Calculated properties

| crystal | system | method | remark | Arrhenius Ea for molecular desorption at 250 °C [eV] | log10 of the pre-exponential for desorption of the adsorbed molecule without reaction, in s⁻¹, at 250 °C | log10 of the molecular desorption rate constant in s⁻¹ at 150 °C | log10 of the molecular desorption rate constant in s⁻¹ at 250 °C | log10 of the molecular desorption rate constant in s⁻¹ at 350 °C | log10 of the molecular desorption rate constant in s⁻¹ at 450 °C |
|---|---|---|---|---|---|---|---|---|---|
| HfO₂ (amorphous, bare surface) | MoCl5 adsorbed, 1.19 nm² supercell | transition-state theory on r2SCAN+rVV10 | one patch of a glass that a learned potential made | 3.24 | 18.5 | -20.1 | -12.7 | -7.7 | -4.1 |